rev-vdW-DF2 predicts that 2H-SnS2 in P-3m1 (+2.4% shear strain between [0001] and [11-20]) has a strain energy of 0.426 meV atom⁻¹ and a shear component of the stress tensor of 0.247 GPa. DFT (LDA) predicts that Al2GeTe in I-42d (+0.75% shear strain between [100] and [001]) has a strain energy of 0.175 meV atom⁻¹ and a shear component of the stress tensor of 0.284 GPa. PET-OMat-S (machine-learned potential) predicts that Pt2PdSb2 in R-3m (+2% uniaxial strain along [1-100], other dimensions held) has a strain energy of 3.502 meV atom⁻¹ and a σ (uniaxial, tension positive) of 2.663 GPa. PET-OMat-S (machine-learned potential) predicts that Ga2Li2ScCa in P-3m1 (+4.5% biaxial strain in the (0001) plane) has a strain energy of 24.74 meV atom⁻¹ and an average in-plane stress (tensile positive) of 3.859 GPa. MACE-MPA-0 (machine-learned potential) predicts that Cd4BeTe5 in R3m (+2% uniaxial strain along [0001], other dimensions held) has a strain energy of 3.050 meV atom⁻¹ and a σ (uniaxial, tension positive) of 1.431 GPa. WC gives CdHfN2 in R-3m (-1.6% biaxial strain in the (0001) plane) a strain energy of 9.201 meV atom⁻¹ and an average in-plane stress (tensile positive) of -7.526 GPa. PET-OMAD-S (machine-learned potential) gives cubic niobium carbide (+2% biaxial strain in the (110) plane) a strain energy of 12.31 meV atom⁻¹ and an average in-plane stress (tensile positive) of 9.001 GPa. HSE06+D3(BJ) predicts that In2BiSbTe6 in Cm (+2.25% shear strain between [100] and [010]) has a strain energy of 0.712 meV atom⁻¹ and a shear component of the stress tensor of 0.331 GPa. WC predicts that Sr2CN2F2 in P-3m1 (+1% uniaxial strain along [1-100]) has a strain energy of 0.340 meV atom⁻¹ and a σ (uniaxial, tension positive) of 0.698 GPa. PET-OMAD-S (machine-learned potential) gives Ta3N5 (tantalum(V) nitride) in Cmcm (+0.75% biaxial strain in the (010) plane) a strain energy of 1.975 meV atom⁻¹ and an average in-plane stress (tensile positive) of 3.200 GPa. DFT-PBEsol predicts that ThCs2Br5I in I4mm (+1.6% uniaxial strain along [100], other dimensions held) has a strain energy of 0.499 meV atom⁻¹ and a σ (uniaxial, tension positive) of 0.239 GPa. MACE-MPA-0 (machine-learned potential) predicts that Zn3AgKO4 in Cm (+1.6% biaxial strain in the (010) plane) has a strain energy of 2.987 meV atom⁻¹ and an average in-plane stress (tensile positive) of 2.057 GPa. MS2 gives GaTaO4 (gallium tantalate) in Cmmm (+2% uniaxial strain along [010]) a strain energy of 2.945 meV atom⁻¹ and a σ (uniaxial, tension positive) of 3.724 GPa. r2SCAN+D3(BJ)-ATM gives rock-salt SrO in Fm-3m (-1.6% biaxial strain in the (001) plane) a strain energy of 6.218 meV atom⁻¹ and an average in-plane stress (tensile positive) of -3.813 GPa. SG4 predicts that 3R-silver aluminate (+3% shear strain between [0001] and [11-20]) has a strain energy of 0.534 meV atom⁻¹ and a shear component of the stress tensor of 0.515 GPa. DFT (LDA) predicts that antifluorite potassium telluride (+4.5% uniaxial strain along [001], other dimensions held) has a strain energy of 5.371 meV atom⁻¹ and a σ (uniaxial, tension positive) of 1.178 GPa. DFT-PBEsol predicts that AlGa2InSb4 in P-42m (+1% biaxial strain in the (001) plane) has a strain energy of 1.257 meV atom⁻¹ and an average in-plane stress (tensile positive) of 0.610 GPa. AM05 gives 4H-silicon carbide in P6_3mc (+3% biaxial strain in the (10-10) plane, other dimensions held) a strain energy of 31.02 meV atom⁻¹ and an average in-plane stress (tensile positive) of 14.89 GPa. PET-OMAD-S (machine-learned potential) predicts that ZnHg2Cd2S5 in R3m (-1.5% biaxial strain in the (0001) plane) has a strain energy of 3.204 meV atom⁻¹ and an average in-plane stress (tensile positive) of -1.451 GPa. SCAN+rVV10 predicts that Au2AsPO8 in C2 (+3.6% uniaxial strain along [010]) (remark: doubtful: it relaxed to a cell whose proportions differ from the given one's by over 8%) has a strain energy of 0.141 meV atom⁻¹ and a σ (uniaxial, tension positive) of 0.095 GPa. MACE-MPA-0 (machine-learned potential) gives La3RuZn2 in P4/mmm (-2.4% biaxial strain in the (001) plane, other dimensions held) a strain energy of 9.667 meV atom⁻¹ and an average in-plane stress (tensile positive) of -2.736 GPa. DFT (r2SCAN) gives A15 Nb3Ge in Pm-3n (+0.75% uniaxial strain along [110]) (remark: doubtful) a strain energy of -0.739 meV atom⁻¹. DFT-PBEsol predicts that Ge3Si11 in R3m (+2.4% uniaxial strain along [1-100], other dimensions held) has a strain energy of 6.304 meV atom⁻¹ and a σ (uniaxial, tension positive) of 4.029 GPa. SevenNet-0 (machine-learned potential) gives C15 ZrCo2 in Fd-3m (+0.8% uniaxial strain along [001]) a strain energy of 0.313 meV atom⁻¹ and a σ (uniaxial, tension positive) of 0.903 GPa. MACE-MPA-0 (machine-learned potential) gives YNiHgGe2 in I-4m2 (+2.25% biaxial strain in the (001) plane) a strain energy of 6.141 meV atom⁻¹ and an average in-plane stress (tensile positive) of 2.164 GPa. r2SCAN+rVV10 gives orthorhombic germanium monosulfide (+3% shear strain between [010] and [100]) a strain energy of 1.462 meV atom⁻¹ and a shear component of the stress tensor of 0.732 GPa. DFT-PBEsol gives Zn4S2SeTe in Pm (-0.8% uniaxial strain along [100]) a strain energy of 0.481 meV atom⁻¹ and a σ (uniaxial, tension positive) of -0.873 GPa. DFT-PBEsol gives Ga4C3 in R-3m (+1.6% biaxial strain in the (0001) plane) a strain energy of 7.611 meV atom⁻¹ and an average in-plane stress (tensile positive) of 6.023 GPa. DFT-PBEsol predicts that Pd2ZrO6 in P-31m (+1% uniaxial strain along [1-100], other dimensions held) has a strain energy of 1.204 meV atom⁻¹ and a σ (uniaxial, tension positive) of 3.436 GPa. DFT-PBEsol gives SnSi3 in Cm (-1.5% biaxial strain in the (001) plane) a strain energy of 4.949 meV atom⁻¹ and an average in-plane stress (tensile positive) of -2.317 GPa. CHGNet 0.3.0 (machine-learned potential) predicts that β′-MoO3 in P21/c (-1% biaxial strain in the (001) plane) (remark: doubtful) has a strain energy of 1.125 meV atom⁻¹ and an average in-plane stress (tensile positive) of -0.829 GPa. DFT-PBEsol predicts that AgK3Rb2O2Te in Pmm2 (+2% biaxial strain in the (100) plane) has a strain energy of 3.811 meV atom⁻¹ and an average in-plane stress (tensile positive) of 0.943 GPa.